Simulation summary

We ran PBEsol on Zn8S5Se3 [P3m1] (+2% uniaxial strain along [1-100]) and found that its electron effective mass is 0.14 m_e. We ran r2SCAN+rVV10 on VSnS$_4$ [P3m1] and found that its magnetic moment is 0.17 μ_B/atom.